{"formula": "first-formed intermediate in the aqueous reaction of HF with the SiCN model cluster Si(NH₂)₃-NHSi(CH₃)₃ that cleaves the silicon–nitrogen bond", "case": "3 further explicit waters, etchant at 1 mol/L, associative path; at this point: adduct", "xc": "ωB97M-V/SMD//B3LYP-D4", "Si-N Wiberg bond order (bond to the leaving group)": 0.77, "intrinsic atomic orbital charge on the central Si [e]": 1.76, "intrinsic atomic orbital charge on the leaving N [e]": -1.17, "Si-F Wiberg bond order (new bond)": 0.48}
{"formula": "a-InGaZnO (In:Ga:Zn = 2:2:1)", "case": "O atom (neighbours Ga at 1.87 Å (which has 4 O), Ga at 1.87 Å (5 O), Ga at 1.90 Å (5 O)), quenched sample no. 2, free of defects", "xc": "HSE06 ΔSCF on r²SCAN geometries", "remark": "not checked against measurements; a learned potential made the glass", "core-level O 1s binding-energy shift (relative to its element's mean in the defect-free film) [eV]": 0.93}
{"formula": "amorphous In-Ga-Zn oxide (In:Ga:Zn = 1:3:6)", "case": "O atom (neighbours Ga at 1.86 Å (which has 3 O), Zn at 2.01 Å (5 O), Zn at 2.05 Å (4 O), Zn at 2.20 Å (4 O); 1.71 Å from the defect) at an O vacancy holding one H (charge 0; as H on metal; the missing O was bonded to 1 Ga and 3 Zn; nearest metals Zn at 1.5 Å, Ga at 2.1 Å, Zn at 2.6 Å, Zn at 3.1 Å and Ga at 3.2 Å)", "xc": "HSE06 on r²SCAN geometries", "remark": "not checked against measurements; a learned potential made the glass; this form is never the stable one in HSE06", "isotropic ¹⁷O hyperfine coupling [MHz]": -31.2, "principal ¹⁷O hyperfine value (smallest in size) [MHz]": -14.6, "principal ¹⁷O hyperfine value (middle in size) [MHz]": -14.9, "principal ¹⁷O hyperfine value (largest in size) [MHz]": -64.3}
{"formula": "Se diffusion along the Σ5 (310)[001] symmetric tilt grain boundary in fcc Ag", "xc": "r2SCAN", "remark": "this method missed its lab check; may depend on the cell's width", "activation energy including any defect formation (along [001]) [eV]": 0.59, "activation energy in the easiest direction minus the bulk's [eV]": -0.62, "activation energy in the easiest direction minus the bulk's, plus the segregation energy [eV]": -1.13}
{"formula": "polar o-Hf₀.₅Zr₀.₅O₂ with 6.25% of the cations replaced by C", "case": "fully relaxed, one Hf₁₅Zr₁₅C₂O₆₄ special quasirandom structure (SQS), single-domain, x_1 along the long axis and x_3 along P, with P referenced to fluorite", "xc": "HSE06", "remark": "not checked against measurements", "elastic constant C44 [GPa]": 79, "elastic constant C55 [GPa]": 71, "elastic constant C66 [GPa]": 105}
{"formula": "gaseous FeO(OH)", "case": "name: hydroxooxoiron", "xc": "binary-encounter-Bethe (BEB) theory on Hartree-Fock orbitals with an ωB97M-V threshold", "remark": "not checked against measurements; its ionization threshold is unsure; Hartree-Fock's electronic state may differ from DFT's; a ground state's spin is unsure", "electron-impact ionization rate coefficient (Maxwellian electrons, kT = 2 eV) [m³/s]": 6.6e-17, "electron-impact ionization rate coefficient (Maxwellian electrons, kT = 3 eV) [m³/s]": 6.9e-16, "electron-impact ionization rate coefficient (Maxwellian electrons, kT = 5 eV) [m³/s]": 5.5e-15, "electron-impact ionization rate coefficient (Maxwellian electrons, kT = 10 eV) [m³/s]": 3.3e-14}
{"formula": "gas-phase reaction GeCl2 → GeCl + Cl", "xc": "a collision-limit estimate on ωB97M(2)//PBE0-D3(BJ)", "remark": "not checked against measurements", "log10 of an upper bound on the high-pressure rate constant in s⁻¹ (200 °C)": -27.8, "log10 of an upper bound on the high-pressure rate constant in s⁻¹ (300 °C)": -20.2, "log10 of an upper bound on the high-pressure rate constant in s⁻¹ (400 °C)": -14.8}
{"formula": "interstitial O at the asymmetric 61.9° grain boundary (1 -5 5)/(-7 -1 1) (Σ17) in bcc Mo", "case": "site ranked 45 of 60 from the most stable by a learned potential, 0.71 solute atoms per nm²", "xc": "r²SCAN + Landauer transport", "remark": "this method missed its lab check on pure metals' clean boundaries", "specific resistance added to the clean boundary's [fΩ m²]": 0.049, "specific resistance [fΩ m²]": 1.00, "mean electron reflection probability (incident from the (1 -5 5) grain) [%]": 53.3, "mean electron reflection probability (incident from the (-7 -1 1) grain) [%]": 55.9, "Landauer conductance per area [×10¹⁵ S/m²]": 0.5457}
{"formula": "N substituting for O at the 180° domain wall on (100) in ferroelectric orthorhombic (Pca2_1) Hf₀.₅Zr₀.₅O₂", "case": "one defect of charge -1 per 51 Å² of wall, located at (0.25, 0.75, 0.25) of the non-polar parent cell, 3-coordinate oxygen site, cation species alternating plane by plane along c, tetragonal pattern conserved, polar layers in registry", "xc": "r²SCAN+rVV10", "shortest bond of N (at its best place at the wall) [Å]": 2.00, "Bader charge of N (at its best place at the wall) [e]": -1.66, "shortest bond of N (in its preferred domain) [Å]": 2.00, "Bader charge of N (in its preferred domain) [e]": -1.66}
{"formula": "reaction C2H4* → 2 CH2* on Si-terminated hexagonal MoSi2(10-11)", "xc": "r²SCAN+rVV10//rev-vdW-DF2", "remark": "the same calculation in rev-vdW-DF2 missed its lab check; a much lower path may exist", "activation barrier from the adsorbed reactant [eV]": 1.62, "energy of the transition state relative to the gas-phase reactant [eV]": -0.07}
{"formula": "clean Ru(0001) surface", "case": "reaction Ru(EtCp)(NC4H4) → Ru(EtCp)* + NC4H4* (Ru(EtCp)(NC4H4) = (ethylcyclopentadienyl)(pyrrolyl)ruthenium) at a full inhibitor layer of butanethiol (bound by BuSH → C4H9S* + ½ H2; 5.7 per nm²), at a gas pressure of 10 Pa, in a 1.57 nm² simulation cell", "xc": "transition-state theory on r²SCAN+rVV10", "remark": "not checked against measurements; from a constrained structure, not a true saddle; the inhibitors move aside, over an unknown barrier; with estimated vibrations", "log10 of the prefactor of the reaction from the adsorbed state in s⁻¹ (250 °C)": 12.9, "log10 of the rate constant of the reaction from the adsorbed state in s⁻¹ (250 °C)": -41.5}
{"formula": "oxygen interstitial (O_i) in amorphous In-Zn oxide with In:Zn = 1:1", "case": "charge 0, as a peroxide ion, with O bonded to Zn at 1.99 Å, Zn at 2.16 Å, In at 2.21 Å, and O bonded to Zn at 2.12 Å, Zn at 2.19 Å, In at 2.30 Å", "xc": "r2SCAN", "remark": "a learned potential made the glass", "O-O bond length [Å]": 1.489, "highest harmonic wavenumber of the defect's atoms, with the host held [cm-1]": 845, "mean Bader charge of that O [e]": -0.72}
{"formula": "conversion of adsorbed Al(C₂H₅)₃ and adsorbed RuF₅ into adsorbed Al(C₂H₅)₃F and adsorbed RuF₄ on Al-terminated RuAl(100)", "xc": "harmonic transition-state theory on r²SCAN+rVV10//rev-vdW-DF2", "remark": "the same calculation in rev-vdW-DF2 missed its lab check on barriers; only an estimate, as no saddle converged; further bonds break past the saddle", "log10 of the backward rate constant in s⁻¹ (300 °C, per site at unit coverages)": -7.3}
{"formula": "dimerized Si(100)-(2×1) with one terminal Si-F bond per dimer atom", "case": "etch step (*Ge)(*Si)(*SiF)SiF + F2(g) → (*Ge)(*SiF)SiF2 + *SiF (F2 breaking the Si-Si back bond; Ge in place of one of the site's Si neighbours), cell area 1.18 nm²", "xc": "rev-vdW-DF2//r²SCAN+rVV10", "remark": "not checked against measurements", "reaction energy (from the separated reactants to the product) [eV]": -6.82}
{"formula": "regular Si-Si bond near the Si(001)/SiO₂ interface (nitrided SiO₂)", "case": "1.2 Å into the Si from interface 1, total charge 0, reaction: Si-Si + HF → Si-F + H-Si", "xc": "HISS", "remark": "one path at one site in one model; not checked against measurements", "energy of the initial state relative to the neutral site alone and HF in the gas [eV]": -0.26, "energy of the transition state relative to the neutral site alone and HF in the gas [eV]": 1.54, "energy of the final state relative to the neutral site alone and HF in the gas [eV]": -0.45}
{"formula": "amorphous indium zinc oxide with an atomic In:Zn ratio of 1:3", "case": "O atom (bonded to 1 In and 3 Zn; 3.90 Å from the defect) at interstitial H (charge -1; as a hydroxyl; nearest metals In at 2.3 Å, Zn at 2.4 Å, Zn at 2.6 Å, In at 2.7 Å and Zn at 2.7 Å)", "xc": "LAK on r²SCAN geometries", "remark": "such values missed their lab check; a learned potential made the glass; it may ionize in a larger cell; metals trap two of the electrons, and in HSE06 such forms are almost never as stable as charge +1", "quadrupole coupling C_Q of ¹⁷O [MHz]": -1.00}
{"formula": "CHCF on the (111) surface of iridium", "xc": "rev-vdW-DF2", "remark": "this method missed its lab check on binding energies", "harmonic free energy of adsorption at 10 Pa (200 °C) [eV]": -2.41, "harmonic free energy of adsorption at 10 Pa (300 °C) [eV]": -2.15, "harmonic free energy of adsorption at 10 Pa (400 °C) [eV]": -1.88}
{"formula": "InGaZnO₄ (amorphous, low density, 4.75 g/cm³)", "case": "O atom (neighbours Ga at 1.81 Å (which has 4 O), Ga at 1.85 Å (4 O), Zn at 1.96 Å (4 O)), quenched sample no. 5, free of defects", "xc": "HSE06 ΔSCF on r²SCAN geometries", "remark": "not checked against measurements; a learned potential made the glass", "core-level O 1s binding-energy shift (relative to its element's mean in the defect-free film) [eV]": 0.36}
{"formula": "delta-ZnCl₂ (100)", "case": "reaction Zn(N2H4)2* + 2 Cl* → Zn vacancy + ZnCl2(N2H4)2(g) at a top Zn atom (originally bonded to 4 Cl), 1.82 nm² supercell", "xc": "ωB97M-V//r²SCAN+rVV10", "remark": "not checked against measurements", "desorption energy of the etch product [eV]": 2.75}
{"formula": "N occupying the oxygen site in amorphous 1:2:1 In-Ga-Zn oxide", "case": "site: O, original bonds: O–Ga 1.85 Å, O–Ga 1.86 Å, O–In 2.22 Å", "xc": "DD-PBE0", "remark": "a learned potential made the glass; not checked against measurements, and a related check on crystals missed; a single hole may be bound too weakly; one site in one model; includes a lasting rearrangement of the glass", "transition level below conduction band (+1/0) [eV]": 1.58, "transition level below conduction band (0/-1) [eV]": 1.30, "transition level above valence band (+1/0) [eV]": 2.26, "transition level above valence band (0/-1) [eV]": 2.54}
{"formula": "aqueous cleavage of the Ga-O bond of Ga(OH)2(H2O)-OIn(OH)2(H2O) (a cluster model of an oxide of In, Ga, Zn or Sn, such as IGZO or ITO) by HF2⁻", "case": "explicit solvation by 3 further H2O, 1 mol dm⁻³ etchant, mechanism in which the metal first coordinates the new ligand", "xc": "r²SCAN-D4/SMD//B3LYP-D4", "remark": "this method missed its lab check; the change with temperature is unreliable; rough, as its top isn't a saddle; the metal has fewer neighbors than in many solids, so may react far more easily than its film; the metal may hold too few waters; ωB97M-V's barriers on metals are below measured ones; forms with a further bridge, which can be much lower, were left out", "log10 of the Eyring rate per bond in s⁻¹ (80 °C, 1 mol/L of etchant)": 9.7}
{"formula": "gas-phase dissociative electron attachment e⁻ + Si(allyl)Me3 → SiMe3⁻ + allyl", "xc": "CCSD(T)//ωB97X-D3(BJ)", "remark": "not checked against measurements", "thermochemical threshold energy at 0 K [eV]": 2.39}
{"formula": "a-InGaZnO (In:Ga:Zn = 2:3:1)", "case": "O atom (bonded to 3 In and 1 Zn; 2.85 Å from the defect) at an O vacancy holding one H (charge -1; as H on metal; the missing O was bonded to 1 In and 2 Ga; nearest metals Ga at 2.0 Å, In at 2.1 Å, Ga at 2.2 Å, Ga at 2.6 Å and Ga at 3.4 Å)", "xc": "LAK on r²SCAN geometries", "remark": "such values missed their lab check; a learned potential made the glass; it may ionize in a larger cell; metals trap two of the electrons, and in HSE06 such forms are almost never as stable as charge +1", "quadrupole coupling C_Q of ¹⁷O [MHz]": -1.12}
{"formula": "wurtzite AlN with Be on 16.7% of the cation sites and Ge on 16.7% of the cation sites", "case": "stress-free, one quasi-random Al32Be8Ge8N48 cell", "xc": "r²SCAN+rVV10", "longitudinal sound speed along c at open circuit [km/s]": 10.35}
{"formula": "near-interface oxygen vacancy in a-HfO₂/a-In₃GaZn₂O₈", "case": "2.9 Å into the amorphous In3GaZn2O8 from interface 1, total charge 0, reaction: the O vacancy + H2 → 2 H on its cations", "xc": "r²SCAN + transition-state theory with a kT/h prefactor", "remark": "one path at one site in one model; the reactants have a lower arrangement; not checked against measurements", "log10 of the zero-point-corrected forward rate per second (at 125 °C)": 0.4, "log10 of the zero-point-corrected forward rate per second (at 400 °C)": 5.8}
{"formula": "aluminum on the indium site with added hydrogen near the interface of a-Al₂O₃ on a-In₃GaZn₂O₈", "case": "depth in a-In₃GaZn₂O₈ = 6.6 Å, relative to interface 1", "xc": "r2SCAN", "remark": "one site in one model; not checked against measurements", "passivation reaction energy (negative if exothermic) exchanging atoms with H2 molecules (Fermi level at mid-gap of amorphous In3GaZn2O8) [eV]": -1.79}
{"formula": "an adlayer of CO on Si-terminated IrSi(011) (axes b < a < c)", "case": "1.57 nm² cell", "xc": "rev-vdW-DF2", "remark": "not checked against measurements; the surface itself rearranges; a forced packing, past saturation", "mean adsorption energy per adsorbate (negative if bound) (14.0 per nm²) [eV]": -0.67}
{"formula": "transition state for the gas-phase ligand-exchange reaction MoO₂I₂ + SiH₂Cl₂ → MoH(O)₂I + SiHCl₂I", "case": "reaction path with 2S+1 = 1", "xc": "ωB97X-D3(BJ)", "Mo-I distance (breaking bond) [Å]": 2.78, "Mo-I Mayer bond order (breaking bond)": 0.61, "Si-H distance (breaking bond) [Å]": 1.91, "Si-H Mayer bond order (breaking bond)": 0.23, "Mo-H distance (forming bond) [Å]": 1.75, "Mo-H Mayer bond order (forming bond)": 0.65}
{"formula": "gas-phase dissociative electron attachment e⁻ + NbCl4(NHMe) → NbCl4 + NHMe⁻", "xc": "r²SCAN-D4//ωB97X-D3(BJ)", "remark": "not checked against measurements", "thermochemical threshold energy at 0 K [eV]": 2.36}
{"formula": "180° domain wall on the (213̄0) plane in wurtzite MgSe", "case": "IDB* wall with one kink per 2.5 unit cells, moving by kink propagation, +3% biaxial strain in the basal plane", "xc": "r²SCAN+rVV10", "remark": "not checked against measurements; small changes of the gap are unreliable", "theoretical band gap (of a single domain, on the supercell's k-mesh) [eV]": 2.96, "theoretical band gap (with the walls, on the supercell's k-mesh) [eV]": 2.93, "valence band edge relative to a single domain's [eV]": 0.04, "conduction band edge relative to a single domain's [eV]": 0.00}
{"formula": "4H-SiC", "sg": "P63mc", "case": "Fe on Si's site, 4H polytype, charge 0, spin 2, on the hexagonal site of Si, about Cs symmetry, nucleus: Si with 4 C at 1.86 to 1.89 Å, 3.09 Å from the atom with the most spin, the higher in isotropic coupling's size of 2 such", "xc": "r²SCAN on HSE06 geometries", "remark": "the isotropic part lacks core polarization", "isotropic ²⁹Si hyperfine coupling a [MHz]": -6.84, "axial ²⁹Si hyperfine coupling b (A∥ = a + 2b) [MHz]": -0.83}
{"formula": "free-standing HfO₂ slab (parent phase: tetragonal P42/nmc, orientation: (100), cation layers: 8)", "case": "3.6 × 3.6 × 5.2 Å cell setting, bare surfaces, lateral lattice parameters relaxed, areas from the unrelaxed slab", "xc": "PBEsol on r²SCAN+rVV10 geometries", "remark": "not checked against measurements", "energy of the crystal that it was cut from relative to the bulk monoclinic (P21/c) phase [meV per cation]": 134.8}